{"compound": "cassiterite (SnO₂)", "system": "Sc(Sn), charge 0, spin 1/2, about Cs symmetry, nucleus: Sn with 6 O at 2.06 to 2.08 Å, 4.8 Å from the atom with the most spin, mean of 2 alike", "method": "DD-PBE0 on HSE06 geometries", "remark": "the isotropic part lacks core polarization", "isotropic ¹¹⁹Sn hyperfine coupling constant A_iso [MHz]": 15.6, "anisotropic part (A∥ − a)/2 of the ¹¹⁹Sn hyperfine interaction [MHz]": -0.73}